rev-vdW-DF2 run on α-cristobalite SiO₂(101) with a single-silanol density of 4.9 nm⁻², band of the O-H stretch of hydrogen-bonded OH bonded to Hf and Si (one mode per cell) at the reacting site before the step O-HfCl3* + Me2NNH2 → O-HfCl2(NHNMe2)* + HCl (earlier: HfCl4 binds at O-H and loses Cl as HCl), in-plane cell area of 1.6 nm² (remark: such values missed their lab check in r2SCAN+rVV10) finished: harmonic wavenumber = 3392 cm-1